Calculated properties

Crystal	Symmetry	Case	Method	Remark	Result
YTi2	R-3m	-	MACE-MPA-0 (machine-learned potential)	without LO-TO splitting	ω_max(Γ) 252 cm-1
Mo2Pt3Ag3	Amm2	-	r2SCAN	-	mean atomic volume 16 Å^3/atom
Ca3La3Rh3PdPt2	C2	-	r2SCAN+SOC	-	theoretical E_gap 0.0 eV
Sr6HfO8	Fm-3m	-	revTPSS	doubtful: it includes the strain energy of another functional's geometry	enthalpy of formation -3.0 eV atom⁻¹
HfTi2Ru3	P4/mmm	-	HSE06	-	mean atomic volume 15 Å^3/atom
RbCdClBr2	P21/m	-0.75% biaxial strain in the (001) plane	r2SCAN	-	unit cell dimension a 8.607 Å; lattice parameter b 4.233 Å; lattice constant c 9.030 Å; density ρ 4.034 g/cm³; average nearest-neighbor distance ⟨dNN⟩ 2.760 Å; distance from bromine to the closest atom in its first coordination shell 2.789 Å
sodium tin trichloride	Cmc21	-	rVV10	-	enthalpy of formation -1.5 eV atom⁻¹
ordered Hf0.5Ti0.5Mo	Fm-3m	-	SevenNet-0 (machine-learned potential)	without LO-TO splitting	ω_max(Γ) 146 cm-1